First-principles data

Task: estimate the ωB97X-D3(BJ) result for gaseous SiF(NH2)2 (name: diamidofluorosilicon).
Answer: zero-point energy 1.505 eV, lowest harmonic wavenumber 222 cm-1 and highest harmonic wavenumber 3713 cm-1

Q: What does r²SCAN + a Boltzmann size-effect model give for B19 WIr ((011) top surface, current in that plane and perpendicular to [100], single crystal with fully diffuse surfaces) (remark: not checked against measurements; its bulk resistivity comes from a calculation that missed its lab check)?
A: The thin-film resistivity at 295 K (5 nm thick) is 20.2 μΩ cm, the thin-film resistivity at 295 K (10 nm thick) is 16.0 μΩ cm and the thin-film resistivity at 295 K (20 nm thick) is 13.7 μΩ cm.

Task: estimate the rev-vdW-DF2//r²SCAN+rVV10 result for the reaction GeCl2(g) + H* → GeHCl2* (insertion in a surface bond) at a surface Si atom on H-terminated Si(110) (1.25 nm² cell) (remark: not checked against measurements).
Answer: activation barrier (from the adsorbed state) 1.36 eV, transition-state energy (relative to the separated reactants) 0.87 eV, reverse barrier 1.49 eV and overall barrier (largest rise from any state to a later one) 1.36 eV

Task: estimate the r²SCAN+rVV10 result for a Pca2_1 Hf0.5Zr0.5O2(001) ferroelectric capacitor with CoAl(110) top and bottom electrodes in short circuit (8 cation planes thick, ordered alloy, CsCl-type CoAl strained to fit the film, abrupt single-domain model, polarization counted from cubic fluorite, polarized from bottom to top, with one O moved from the film's outermost layer into the electrode at the top interface, one per 79 Å², neutral cell, planes counted from the interface that the polarization points away from) (remark: not checked against measurements; the electrode is strained by up to 6.9%).
Answer: defect-induced band shift relative to the Fermi level in cation plane 1 -0.07 eV, defect-induced band shift relative to the Fermi level in cation plane 2 -0.14 eV, defect-induced band shift relative to the Fermi level in cation plane 3 -0.21 eV, defect-induced band shift relative to the Fermi level in cation plane 4 -0.28 eV, defect-induced band shift relative to the Fermi level in cation plane 5 -0.35 eV and defect-induced band shift relative to the Fermi level in cation plane 6 -0.42 eV

Task: estimate the B3LYP-D4/C-PCM result for the fourth transition state in the aqueous cleavage of the Si-N bond of Si(NHSiH3)2F-NHSiH3 (a cluster model of silicon nitride) by acid hydrolysis with H3O⁺ (3 further explicit waters, etchant at 1 mol/L, associative path; at this point: Si-N breaks).
Answer: Si-N distance (bond to the leaving group) 2.612 Å and magnitude of the imaginary frequency 98 cm-1

Q: What does r²SCAN+rVV10 give for a 4-atom aluminum cluster on oxygen-covered Ru(0001) (1/4 monolayer, hcp hollows, 2×2) (remark: the slab's magnetism may be an artefact; this method missed its lab check; reactions weren't searched for, so a lower one may exist)?
A: The energy of a form that breaks surface bonds, relative to the lowest intact form is -3.48 eV.

Q: What does PBEsol give for Lu-substituted wurtzite Ga0.75Sc0.25N (12.5% cation-site substitution) (stress-free, one quasi-random Ga30Sc12Lu6N48 cell, single domain) (remark: the same calculation in r2SCAN+rVV10 missed its lab check)?
A: The piezoelectric constant d33 is 23.0 pm/V, the piezoelectric constant d31 is -8.6 pm/V, the piezoelectric constant d15 is -3.1 pm/V and the piezoelectric constant d33,f of a clamped film (along c) is 11.91 pm/V.

Q: What does r²SCAN on rescaled PBEsol geometries give for a freestanding [111]-oriented nanowire, 1.26 nm in diameter, of CoAl (cobalt aluminide) (Pm-3m) (54 atoms per repeat, as Al27Co27) (remark: functionals differ widely on its moments)?
A: The largest atomic magnetic moment is 1.27 μB, the lowest atomic magnetic moment (negative if opposed to the largest) is -0.11 μB and the net sum of the atomic magnetic moments (per 54-atom cell) is 16.05 μB.

Task: estimate the LAK on r²SCAN geometries result for an O atom (bonded to 1 In and 2 Zn; 3.29 Å from the defect) at an O vacancy holding two H (charge 0; as two H on metals; the missing O was bonded to 2 In and 1 Ga; nearest metals Ga at 1.9 Å, In at 2.3 Å, In at 2.3 Å, In at 3.5 Å and Zn at 4.0 Å) in low-density non-crystalline InGaZnO4 (mass density 4.75 g/cm³) (remark: such values missed their lab check; a learned potential made the glass).
Answer: quadrupole coupling C_Q of ¹⁷O 2.61 MHz

Task: estimate the PBEsol result for CaGa (Cmcm) (r2SCAN structure, axes a < c < b) (remark: the lattice has imaginary phonons at 295 K in one or more functionals).
Answer: ballistic conductance per area (across the (001) plane) 0.316 ×10¹⁵ S/m², ballistic conductance per area (across the (100) plane) 0.613 ×10¹⁵ S/m², ballistic conductance per area (across the (010) plane) 0.230 ×10¹⁵ S/m², ballistic conductance per area (across the (110) plane) 0.593 ×10¹⁵ S/m², ballistic conductance per area (across the (101) plane) 0.503 ×10¹⁵ S/m² and ballistic conductance per area (across the (011) plane) 0.324 ×10¹⁵ S/m²

Q: What does transition-state theory on r²SCAN+rVV10 give for the reaction Hf(OtBu)4 → C16H35HfO4* + H* (by C-H scission; Hf(OtBu)4 = tetrakis(tert-butoxo)hafnium) at a full inhibitor layer of butanethiol (bound by BuSH → C4H9S* + ½ H2; 6.1 per nm²) on bare Cu(111) (1.48 nm² cell, gas at 10 Pa) (remark: not checked against measurements; a surface atom is drawn up, over an unknown barrier; from a constrained structure, not a true saddle; the final products' energy is unknown; with estimated vibrations)?
A: The log10 of the net rate per site in s⁻¹, ignoring competing reactions (150 °C) is -48.2, the log10 of the net rate per site in s⁻¹, ignoring competing reactions (250 °C) is -40.0 and the log10 of the net rate per site in s⁻¹, ignoring competing reactions (350 °C) is -34.5.

Task: estimate the DD-RSH-CAM result for As on O's site in HfO2 (Pca21) (on the 4a site with 3 Hf + 1 O neighbours at a mean 2.21 Å) (remark: this method missed its lab check).
Answer: transition level above valence band (+3/+1) 3.26 eV, transition level below conduction band (+3/+1) 3.85 eV, transition level above valence band (+1/-1) 3.97 eV and transition level below conduction band (+1/-1) 3.13 eV

Q: What does r²SCAN-D4/SMD//B3LYP-D4 give for the H3O⁺-assisted cleavage of the Si–N bond of Si(NH2)3-NHSiH3 (a Si3N4 model cluster) by HF in water (3 further explicit waters, etchant at 1 mol/L, its parts already together, associative path) (remark: this method missed its lab check; probably overstates the barrier, as another protonated group would leave first; another path, with a much lower barrier, may be taken instead; ωB97M-V's Si-N barriers are far below those from measured etch rates)?
A: The Gibbs energy barrier at 25 °C (largest rise from the reactants or any minimum reached first) is 56.5 kJ/mol and the log10 of the Eyring rate per bond in s⁻¹ (25 °C, 1 mol/L of preassociated etchant) is 2.9.

Task: estimate the r²SCAN-D4/SMD//B3LYP-D4 result for the aqueous cleavage of the Hf-O bond of Hf(OH)3-OAl(OH)2(H2O) (a cluster model of doped or mixed HfO2) by HF with H3O⁺ (3 further explicit waters, etchant at 1 mol/L, its parts already together, a path on which the metal first binds the new group) (remark: this method missed its lab check; the change with temperature is unreliable; the metal has fewer neighbors than in many solids, so may react far more easily than its film; the metal may hold too few waters; ωB97M-V's barriers on metals are below measured ones; forms with a further bridge, which can be much lower, were left out).
Answer: log10 of the Eyring rate per bond in s⁻¹ (80 °C, 1 mol/L of preassociated etchant) 6.5

Q: What does rev-vdW-DF2//r²SCAN+rVV10 give for the reaction Al* + 3 F* + 2 HNMe2(g) → Al vacancy + AlF(NMe2)2(g) + 2 HF(g) at a top Al atom (originally bonded to 5 F) on five-coordinate site of α-AlF3(01-12) (1.92 nm² cell) (remark: r2SCAN+rVV10 missed its lab check on which materials etch)?
A: The overall reaction energy per atom removed is 6.67 eV.

Task: estimate the ωB97X-D3(BJ) result for gaseous InMe2I⁺ (doublet, cation of: iododimethylindium).
Answer: Hirshfeld charge on the In atom 0.73 e, Hirshfeld charge on each methyl ligand -0.04 e, Hirshfeld charge on the I atom 0.34 e, Hirshfeld spin population on the In atom 0.01, Hirshfeld spin population on each methyl ligand 0.01 and Hirshfeld spin population on the I atom 0.96